First-principles data

Task: estimate the r²SCAN result for InAl4SbAs4 [R3m] (+1% biaxial strain in the (11-20) plane).
Answer: volume 25.6 Å³/atom

Q: What does HSE06 give for TiNbVBi [I4/mmm, tetragonal]?
A: The volume is 17.9 Å³/atom.